CuNb7 [R-3m, No. 166]
functional: DFT (r2SCAN)
E_f: 0.1 eV per atom

Mg2TaN3 [Imm2]
functional: DFT-PBE
E_f: -1.1 eV per atom

Al2Si2O5F4 [P1]
functional: DFT (r2SCAN)
E_f: -3.4 eV per atom

NiCoO3 [R3]
functional: hybrid DFT (HSE06)
E_f: -1.1 eV per atom